* CuHgZnF6 (C2/c): r2SCAN+U site moments (Cu) 0.80 μB
* CrNi7 (Fm-3m): DFT-r2SCAN site moments (Cr) 2.63 μB
* La6MnBi2 (P-62m): r2SCAN+rVV10 site moments (Mn) -4.10 μB
* EuYRh2B2N2 (P4mm): DFT-r2SCAN site moments (Eu) 6.40 μB
* elpasolite Rb2NaCrF6: r2SCAN+U site moments (Cr) 2.41 μB
* CeOF (R-3m): r2SCAN+U site moments (Ce) 0.94 μB
* CdIn2UCl8 (P2/m): r2SCAN+U site moments (U) 1.88 μB
* NbMnGe (P4/nmm): DFT-r2SCAN site moments (Nb) -0.11 μB, site moments (Mn) 2.53 μB, site moments (Ge) -0.05 μB